First-principles data

ωB97X-D3(BJ) predicts that gaseous Se(vinyl)⁻ (singlet, anion of: vinylselenium) has a zero-point energy of 1.123 eV, a lowest harmonic wavenumber of 342 cm-1 and a highest harmonic wavenumber of 3200 cm-1.